Calculations on CCHCHC_ad → 2 CHC_ad on Al/Ir-terminated IrAl(110) with harmonic transition-state theory on rev-vdW-DF2 (remark: this method missed its lab check on barriers) yield a log10 of the forward rate constant in s⁻¹ (200 °C) of -5.3, a log10 of the forward rate constant in s⁻¹ (300 °C) of -1.9, a log10 of the forward rate constant in s⁻¹ (400 °C) of 0.4 and a log10 of the backward rate constant in s⁻¹ (300 °C, per site at unit coverages) of 2.8.

With harmonic transition-state theory on rev-vdW-DF2, we obtain for dissociation of adsorbed CH3N into CH2N* and H* on Si-terminated t-MoSi2(112) (tetragonal) (remark: this method missed its lab check on barriers; the surface itself rearranges; the barrier may be too low, as DFT didn't follow the whole path) a log10 of the forward rate constant in s⁻¹ (200 °C) of -0.9, a log10 of the forward rate constant in s⁻¹ (300 °C) of 1.5, a log10 of the forward rate constant in s⁻¹ (400 °C) of 3.2 and a log10 of the backward rate constant in s⁻¹ (300 °C, per site at unit coverages) of 3.1.

Calculations on splitting of CCCHCO* into co-products CHCC* and CO* on the (10-11) face of ruthenium with harmonic transition-state theory on r2SCAN+rVV10//rev-vdW-DF2 (remark: the same calculation in rev-vdW-DF2 missed its lab check on barriers) yield a log10 of the forward rate constant in s⁻¹ (200 °C) of 7.6, a log10 of the forward rate constant in s⁻¹ (300 °C) of 8.7, a log10 of the forward rate constant in s⁻¹ (400 °C) of 9.5 and a log10 of the backward rate constant in s⁻¹ (300 °C, per site at unit coverages) of -0.1.

With harmonic transition-state theory on optB88-vdW//rev-vdW-DF2, we obtain for the surface reaction NH* + O* → OH* + N* on the Ir(211) surface (remark: the same calculation in rev-vdW-DF2 missed its lab check on barriers) a log10 of the forward rate constant in s⁻¹ (200 °C, per site at unit coverages) of 0.7, a log10 of the forward rate constant in s⁻¹ (300 °C, per site at unit coverages) of 2.7, a log10 of the forward rate constant in s⁻¹ (400 °C, per site at unit coverages) of 4.1 and a log10 of the backward rate constant in s⁻¹ (300 °C, per site at unit coverages) of 4.2.

With harmonic transition-state theory on RPBE//rev-vdW-DF2, we obtain for CH3NH_ads → CH3N_ads + H_ads on silicon-terminated CoSi2(111) a log10 of the forward rate constant in s⁻¹ (200 °C) of -0.7, a log10 of the forward rate constant in s⁻¹ (300 °C) of 1.8, a log10 of the forward rate constant in s⁻¹ (400 °C) of 3.6 and a log10 of the backward rate constant in s⁻¹ (300 °C, per site at unit coverages) of 6.0.

Calculations on the reaction Ti(CH3CH(CH2)CH3)F3* + H* → TiF3* + CH3CH(CH3)CH3* on Al-terminated γ-TiAl(110) with harmonic transition-state theory on r2SCAN+rVV10//rev-vdW-DF2 (remark: the same calculation in rev-vdW-DF2 missed its lab check on barriers; a much lower path may exist; the slab's lower magnetic state isn't used) yield a log10 of the forward rate constant in s⁻¹ (200 °C, per site at unit coverages) of -0.5, a log10 of the forward rate constant in s⁻¹ (300 °C, per site at unit coverages) of 2.0 and a log10 of the forward rate constant in s⁻¹ (400 °C, per site at unit coverages) of 3.7.

With harmonic transition-state theory on r2SCAN+rVV10//rev-vdW-DF2, we obtain for CHCHC(O)CHCHC* → CCHCHC(O)CHC* + H* on Mo(110) (remark: the same calculation in rev-vdW-DF2 missed its lab check on barriers) a log10 of the forward rate constant in s⁻¹ (200 °C) of 6.5, a log10 of the forward rate constant in s⁻¹ (300 °C) of 7.7, a log10 of the forward rate constant in s⁻¹ (400 °C) of 8.5 and a log10 of the backward rate constant in s⁻¹ (300 °C, per site at unit coverages) of 4.5.

With harmonic transition-state theory on r2SCAN+rVV10//rev-vdW-DF2, we obtain for the decomposition of chemisorbed or physisorbed CH3C(CH)O to surface-bound CH3CCH and O on Al/Co-terminated CoAl(110) (remark: the same calculation in rev-vdW-DF2 missed its lab check on barriers; the slab's lower magnetic state isn't used) a log10 of the forward rate constant in s⁻¹ (200 °C) of 12.1, a log10 of the forward rate constant in s⁻¹ (300 °C) of 12.2, a log10 of the forward rate constant in s⁻¹ (400 °C) of 12.3 and a log10 of the backward rate constant in s⁻¹ (300 °C, per site at unit coverages) of 0.1.